Computed values

[rVV10] monoclinic Pb4O2SBr2 [C2/m, No. 12], 2D sheet, 1 layer: E_vac − E_CBM = 3.95 eV
[PBEsol] cubic Ni6Zn2N [Fm-3m, No. 225], (111)-oriented surface, 12.5 Å film: surface energy σ = 1.96 J m-2
[PBEsol] monoclinic YAgS2 [P2/m, No. 10], (100)-oriented surface, 19.4 Å film: E_vac − E_CBM = 3.35 eV
[HSE12s] hexagonal KCuSe [P63/mmc, No. 194], (11-20)-oriented surface, 6.2 Å film: calculated band-gap energy = 2.69 eV
[LDA] face-centered cubic platinum, substitutional Nb, 12.5% Nb: N(E) within ~0.4 eV of E_F = 0.942 states/eV per atom
[r2SCAN] tetragonal Ru5GeSi4 [P4/mmm, No. 123], (110)-oriented surface, 8.3 Å film: average nearest-neighbor distance ⟨d_NN⟩ = 2.479 angstrom, extent of the slab's atomic coordinates along the surface normal = 6.860 angstrom, minimum atomic pair distance r_min = 2.420 angstrom
[HISS] orthorhombic CoNiSi [Pnma, No. 62], (001)-oriented surface, 3.5 Å film (remark: doubtful: it includes the strain energy of another functional's geometry): surface energy σ = 1.08 J m-2
[optB88-vdW] orthorhombic CoNiGe4 [Fmmm, No. 69], Sn substitutional on Ge, 1 in 16 (remark: doubtful: it includes the strain energy of another functional's geometry): substitution energy = 0.22 eV
[HISS] TiW6 [R-3m]: N(E) within ~0.4 eV of E_F = 0.388 states/eV per atom
[HISS+SOC] WMo3S2Se6 [Pm], neutral Se vacancy (site 1 of 6), 24-atom cell: calculated largest spacing between adjacent energy levels near the Fermi level = 0.655 eV, calculated HOMO-LUMO energy gap ΔE_HL = 0.655 eV
[CAM-B3LYP] monoclinic Cs2IBr3 [Cm, No. 8]: atomic volume = 53.3 Å³ per atom
[BEEF-vdW] monoclinic Tl2Se5 [C2/m, No. 12], (110)-oriented surface, 12.3 Å film: E_vac − E_CBM = 3.51 eV
[PBEsol] trigonal BaZn2Sb2 [P-3m1, No. 164], (11-20)-oriented surface, 4.5 Å film: calculated band-gap energy = 1.00 eV
[r2SCAN] triclinic Ge2Bi2Te5 [P1, No. 1], As substitutional on Te (site 10 of 10), 1 in 20 (remark: doubtful: it includes the strain energy of another functional's geometry): substitution energy = 0.69 eV
[mBEEF] rhombohedral Al4HfZr2C6 [R3m, No. 160], In substitutional on Al (site 2 of 4), 1 in 16 (remark: doubtful: it includes the strain energy of another functional's geometry): substitution energy = 2.56 eV
[vdW-DF2] Cu3AsS4 [P-43m], neutral Cl interstitial, 32-atom cell, from the pure elements (remark: doubtful: it includes the strain energy of another functional's geometry): ΔE_f = 2.49 eV
[r2SCAN] orthorhombic BaSr2RhO5 [Immm, No. 71]: net magnetic moment μ = 0.11 μ_B/atom
[PBEsol] tetragonal MgTiPt6 [P4/mmm, No. 123], neutral Mg vacancy, 32-atom cell, from the pure elements: ΔE_f = 3.44 eV
[r²SCAN+rVV10] Ni3N [P6322], Pt substituting for Ni, 1 in 18 (remark: doubtful: it includes the strain energy of another functional's geometry): substitution energy = 0.95 eV
[r²SCAN+D3(BJ)-ATM] monoclinic Ta6Nb2CN3 [P2/m, No. 10], neutral Ta vacancy (site 1 of 3), 24-atom cell, from the pure elements (remark: doubtful: it includes the strain energy of another functional's geometry): ΔE_f = 4.32 eV
[HSE06] tetragonal Ag4TeSe5 [I4/m, No. 87], Cl substitutional on Se (next to 5 Ag and 1 Te), 1 in 15 (remark: doubtful: it includes the strain energy of another functional's geometry): substitution energy = -1.14 eV
[r2SCAN] orthorhombic In2Al2NAs3 [Amm2, No. 38], neutral As vacancy (site 2 of 2), 32-atom cell: average outward displacement of the defect's nearest neighbors = -0.121 angstrom, largest displacement of a host atom = 0.539 angstrom
[HISS] LaTeO4F [C2/m], (010) surface, 7.6 Å film: calculated minimum direct band gap = 6.109 eV
[r2SCAN] orthorhombic Pd2Cu7AlSn2 [Imm2, No. 44] (remark: doubtful: it includes the strain energy of another functional's geometry): mixing enthalpy with respect to Imm2 Pd2Cu7Sn3 and Imm2 Pd2Cu7Al3 = 3.817 meV/atom
[r2SCAN] orthorhombic SnGe3 [Cmcm, No. 63]: cell parameter a = 8.356 angstrom, b = 11.84 angstrom, cell length c = 4.170 angstrom, density ρ = 5.421 g/cm^3, average nearest-neighbor distance ⟨d_NN⟩ = 2.499 angstrom, smallest separation between two non-hydrogen atoms = 2.459 angstrom
[optB88-vdW] hexagonal Mg15Si [P-6m2, No. 187], neutral Mg vacancy (site 2 of 5), 48-atom cell: N(E) within ~0.4 eV of E_F = 0.407 states/eV per atom
[r²SCAN+D3(BJ)] monoclinic Ta7Se12 [C2/m, No. 12]: atomic volume = 20.9 Å³ per atom
[HSE06] rhombohedral Pt2Te3 [R-3c, No. 167], neutral Te self-interstitial, 30-atom cell: N(E) within ~0.4 eV of E_F = 0.434 states/eV per atom
[PBEsol] tetragonal MgAg2GeSe4 [I-4, No. 82], (100)-oriented surface, 14.8 Å film: average nearest-neighbor distance ⟨d_NN⟩ = 2.440 angstrom, extent of the slab's atomic coordinates along the surface normal = 14.82 angstrom, minimum atomic pair distance r_min = 2.287 angstrom
[OFR2] tetragonal Rh2NiGa3 [P4/mmm, No. 123], Zn substitutional on Ga (14-fold site), 1 in 12 (remark: doubtful: it includes the strain energy of another functional's geometry): substitution energy = 0.02 eV
[PBEsol+DMFT] tetragonal iron digermanide [I4/mcm, No. 140]: highest long-lived on-site d-electron moment in the paramagnetic (PM) phase = 0.922 μB, largest instantaneous d-shell magnetic moment = 1.893 μB
[PBEsol] Pd2In3 [P-3m1], Y substituting for Pd, 1 in 18: N(E) within ~0.4 eV of E_F = 0.321 states/eV per atom